Calculated properties

| formula | space group | system | functional | remark | principal ¹¹B hyperfine coupling constant of smallest magnitude [MHz] | middle ¹¹B hyperfine tensor eigenvalue (ordered by magnitude) [MHz] | largest-magnitude principal value of A(¹¹B) [MHz] | core-polarization contribution to the ¹¹B isotropic hyperfine coupling constant [MHz] |
|---|---|---|---|---|---|---|---|---|
| h-boron nitride | P6₃/mmc | B-N pair (B_{N}–N_{B}), at the measured lattice, charge -1, spin 1/2, about C1 symmetry, nucleus: B with 3 N at 1.38 to 1.45 Å, 2.49 Å from the atom with the most spin | HSE06 | this charge is never the stable one; in a test radical the isotropic part was over 25% off the all-electron value | 0.49 | -0.89 | 7.09 | -3.96 |